Ta(NtBu)(NEt2)3 adsorbed on hydroxylated α-Al2O3(0001), with 15.3 bridging OH per nm², coverage 0.73 × 10¹⁴ cm⁻², molecular state by HSE06-D3//r²SCAN+rVV10 (remark: not checked against measurements) -> adsorption energy, defined as E(adsorbate/surface) − E(surface) − E(free adsorbate) -1.41 eV
AlMe2(OiPr) adsorbed on bare α-quartz SiO2(0001), closed by siloxane bridges, coverage 0.70 × 10¹⁴ cm⁻², molecular state by RPBE-D3//r²SCAN+rVV10 (remark: not checked against measurements; counts from the monomer, though the vapour can be largely dimers) -> adsorption energy, defined as E(adsorbate/surface) − E(surface) − E(free adsorbate) -0.72 eV
SiH₃ on a clean silicon (100) surface, p(2×2) reconstruction with asymmetric (buckled) dimers, coverage 0.85 × 10¹⁴ cm⁻², molecular state by r²SCAN+rVV10 (remark: this method missed its lab check; at best metastable, as a reacted form is lower in r2SCAN+rVV10) -> adsorption energy, defined as E(adsorbate/surface) − E(surface) − E(free adsorbate) -2.79 eV
Al(CH₃)F₂ on Mo(111) by optB88-vdW//rev-vdW-DF2 (remark: the same calculation in rev-vdW-DF2 missed its lab check) -> energy of adsorption (negative = exothermic) -2.94 eV, formation energy (reference phases: Al(s), CH₄(g), HF(g), H₂(g)) -5.29 eV
H2O adsorbed on amorphous HfO2 with 6.7 F per nm², coverage 0.84 per nm², intact by RPBE-D3//r²SCAN+rVV10 (remark: not checked against measurements; one small patch, and a learned potential made the glass; the surface is metastable, as it has a lower form; a bond of the surface opens) -> adsorption energy, defined as E(adsorbate/surface) − E(surface) − E(free adsorbate) -1.08 eV
BF₃ adsorbed on amorphous Si₃N₄ (NH₂: 4.3 nm⁻², NH: 4.3 nm⁻²), coverage 0.86 × 10¹⁴ cm⁻², molecular state by RPBE-D3//r²SCAN+rVV10 (remark: not checked against measurements; one small patch, and a learned potential made the glass; the surface is metastable, as it has a lower form) -> adsorption energy, defined as E(adsorbate/surface) − E(surface) − E(free adsorbate) -1.44 eV
CH2F2 adsorbed on bare Ru(0001), coverage 0.99 per nm², intact by vdW-DF2 (remark: the same calculation in r2SCAN+rVV10 missed its lab check) -> adsorption energy, defined as E(adsorbate/surface) − E(surface) − E(free adsorbate) -0.22 eV